Simulation summary

formula; symmetry; case; functional; remark; result
Br6 Cr1 K2; Fm-3m, cubic; -; hybrid DFT (HSE06); -; magnitude of the largest Cr magnetic moment within atomic spheres 2.88 μB
C6H2Cl4; P2_1/c, monoclinic; -; r2SCAN+rVV10; -; "me* (DOS) 3.0 m_0; 300 K effective density of conduction-band states NC 1.3e+20 per cm³; spacing of the two lowest CBs 0.02 eV; effective mass of holes 4.9 m_0; effective hole mass for density of states calculations 8.7 m_0; valence band effective density of states Nv at 300 K 6.4e+20 per cm³"
Ag1 Cl6 In1 Mn1; P4_2nm, tetragonal; -; r2SCAN+U; -; ΔHf -1.3 eV atom⁻¹
Am1 O6 Th2; P-3m1, trigonal; -; hybrid DFT (HSE06); -; calculated smallest direct gap 2.42 eV
ordered Hf0.25Zr0.75; Pmmn, orthorhombic; -; DFT (r2SCAN); -; cell volume per atom 23 Å³ per atom
Cr1 Cu5 Pd6; Cmmm, orthorhombic; -; DFT (r2SCAN); -; "chromium 3d occupation number per atom 4.8; mean energy of the filled chromium 3d states measured from the Fermi level -1.91 eV; palladium 4d occupation number per atom 9.4; mean energy of the filled palladium 4d states measured from the Fermi level -2.80 eV; copper 3d occupation number per atom 9.8; mean energy of the filled copper 3d states measured from the Fermi level -2.12 eV"
Fe1 Sb1 Se1; P2_1/c, monoclinic; 121Sb Mössbauer parameters; DFT (r2SCAN); -; "antimony isomer shift referenced to InSb -0.77 mm/s; eQV_zz(Sb) -14.97 mm/s; electric field gradient Vzz at Sb 34.1 ×10²¹ V/m²; asymmetry parameter η of the Sb EFG tensor 0.28"
Mg1 Sb2 Te4; R-3m, rhombohedral; -; r2SCAN+rVV10; -; "ΔE_hull 14 meV atom⁻¹; atomization energy per atom 2.86 eV atom⁻¹; ρ 5.92 g/cm3; formation energy with SOC -0.362 eV atom⁻¹"
Br4 Ce1 Cl2 Rb2; C2/m, monoclinic; -; r2SCAN+rVV10; -; "abs(CQ) for Cl 6.58 MHz; max. NQR freq. (Cl) 3.55 MHz"
PtGe13Si17P; P1; -; DFT (r2SCAN); -; "Pt 5d contribution to N(EF) in states per eV per Pt atom 0.59; Ge 4s contribution to N(EF) in states per eV per Ge atom 0.023; Ge 4p contribution to N(EF) in states per eV per Ge atom 0.10; Si 3p contribution to N(EF) in states per eV per Si atom 0.095; P 3p contribution to N(EF) in states per eV per P atom 0.16"
LiBaCeBr6; P-31c; -; r2SCAN+U; -; "me* (DOS) 30 m_0; 300 K effective density of conduction-band states NC 4.1e+21 per cm³; energy separation to the next conduction band of the same spin 0.00 eV; energy separation to the opposite-spin conduction band minimum 0.86 eV; effective hole mass for density of states calculations 24 m_0; valence band effective density of states Nv at 300 K 3e+21 per cm³"
Tl3V5O14; P31m; -; r2SCAN shifted to the HSE06 gap; -; "energy at which direct absorption first reaches 1 per micrometre 2.98 eV; calculated absorption onset relative to the band gap 0.05 eV; energy at which direct absorption first reaches 10 per micrometre 3.36 eV; direct absorption coefficient at 589 nm 0.00 per μm; ideal solar cell efficiency for a 0.5 μm thick absorber with direct absorption only 4.8 %"
Ga3 La3 Zn2; Cmcm, orthorhombic; -; DFT (r2SCAN); -; "minimum Ga–Ga interatomic distance 2.62 Å; first-neighbor distance r(Zn–Ga) 2.66 Å; first-neighbor distance r(La–Zn) 3.14 Å; first-neighbor distance r(La–Ga) 3.17 Å"
Bi1 Cl8 O2 W2; P-1, triclinic; -; r2SCAN+U+rVV10; -; net magnetization 0.0 μ_B/atom
Al2 Ga2 Sn1; P4/mbm, tetragonal; -; DFT (r2SCAN); -; "bare Drude plasma energy 8.67 eV; minimum unscreened plasma energy over polarizations 7.89 eV; lowest plasmon energy 14.20 eV; negative of the ratio of the real to the imaginary part of the permittivity at 633 nm 3.2; solar-weighted absorptance of an optically thick sample 8 %; light transmittance τv of a 10 nm layer 9 %"
Sc5Co2Pd; I4/mcm; -; DFT (r2SCAN); -; "scandium 3d occupation number per atom 1.8; mean energy of the filled scandium 3d states measured from the Fermi level -1.75 eV; cobalt 3d occupation number per atom 8.0; mean energy of the filled cobalt 3d states measured from the Fermi level -1.91 eV; palladium 4d occupation number per atom 9.3; mean energy of the filled palladium 4d states measured from the Fermi level -3.76 eV"
BaIn2ZrF8; P2/m; -; DFT (r2SCAN); -; "average volume of barium atoms by Bader partitioning 25.2 Å3; average volume of indium atoms by Bader partitioning 29.8 Å3; average volume of zirconium atoms by Bader partitioning 9.9 Å3; average volume of fluorine atoms by Bader partitioning 16.0 Å3"
F6 Ni1 Sr1; R-3m, rhombohedral; -; GW (G0W0@r2SCAN); -; calculated Eg 4.9 eV
Ge2 La6 Mg1 Se14; P3, trigonal; -; r2SCAN+rVV10; -; "selenium 4p occupation number per atom 4.6; DOS-weighted average of E − E_VBM over occupied Se 4p states -2.11 eV"
Sr2Pd6BAs; R-3m; -; DFT (r2SCAN); -; "arsenic 4p occupation number per atom 3.9; mean energy of the filled arsenic 4p states measured from the Fermi level -3.76 eV"
Ga2 Mg2 Ni3; R-3m, rhombohedral; -; DFT (r2SCAN); -; "electric field gradient Vzz at Mg 1.57 ×10²¹ V/m²; asymmetry parameter η of the Mg EFG tensor 0.00; abs(CQ) for Mg 7.56 MHz; max. NQR freq. (Mg) 2.27 MHz; electric field gradient Vzz at Ga -8.03 ×10²¹ V/m²; asymmetry parameter η of the Ga EFG tensor 0.00"
Co1 In1 S3 Zr1; Cmcm, orthorhombic; -; DFT (r2SCAN); -; "ΔE_hull 50 meV atom⁻¹; atomization energy per atom 4.70 eV atom⁻¹; ρ 4.76 g/cm3"
Ba1 Dy1 I1 O6; P312, trigonal; -; DFT (r2SCAN); 4f levels left out; "ΔE_hull 0.0 meV atom⁻¹; ρ 5.72 g/cm3; formation energy with SOC -2.067 eV atom⁻¹"
ZrPt3Zn2; P-3m1; -; DFT (r2SCAN); -; "electric field gradient Vzz at Zr -4.55 ×10²¹ V/m²; asymmetry parameter η of the Zr EFG tensor 0.00; abs(CQ) for Zr 19.4 MHz; max. NQR freq. (Zr) 5.81 MHz"
F11 Hf2 Sn1; Ibam, orthorhombic; -; DFT (r2SCAN); -; "fluorine 2p occupation number per atom 5.5; DOS-weighted average of E − E_VBM over occupied F 2p states -5.14 eV"
ScIrPtZn; Pmmm; -; DFT (r2SCAN); -; "colour parameter L* 80; a* value 3; colour coordinate b* 0.00; CIELAB chroma C* 3"
Ce1 K3 O8 P2; P2_1/m, monoclinic; -; r2SCAN+U; -; "spacing between the uppermost valence band and the next one of like spin 0.00 eV; magnitude of the VBM offset between spin channels 2.27 eV"
C2 Co1 Sm1; Amm2, orthorhombic; -; DFT (r2SCAN); -; "interband imaginary permittivity ε″ at 0.5 eV 5.9; interband imaginary permittivity ε″ at 0.75 eV 14; interband imaginary permittivity ε″ at 1 eV 24; interband imaginary permittivity ε″ at 1.25 eV 20; interband imaginary permittivity ε″ at 1.5 eV 16; interband imaginary permittivity ε″ at 2 eV 10"
Cu2NpIrO8; Cmmm; -; DFT (r2SCAN); -; "magnitude of the Cu spin magnetic moment with spin-orbit coupling 0.72 μB; magnitude of the Np spin magnetic moment with spin-orbit coupling 0.20 μB; magnitude of the Ir spin magnetic moment with spin-orbit coupling 0.37 μB"
beta-tricadmium tellurate; -; -; hybrid DFT (HSE06); -; calculated Eg 2.4 eV
Ba2 Ga2 Zn1; C2/m, monoclinic; -; DFT (r2SCAN); -; "average net Bader charge per Ba atom 1.09 e; average net Bader charge per Zn atom -0.41 e; average net Bader charge per Ga atom -0.89 e"
Cu3 Ni4 O12 Zn1; Im-3, cubic; -; r2SCAN+U; -; calculated VBM-to-CBM gap of the insulating spin channel 1.13 eV